DFT results

1. Co₆Ir₆MoTa₂W [Imm2, #44]: HSE12 (remark: doubtful: it includes the strain energy of another functional's geometry) energy relative to the composition-weighted average of TaWIr₃Co₃ and TaMoIr₃Co₃ in their Amm2 forms 187.6 meV/atom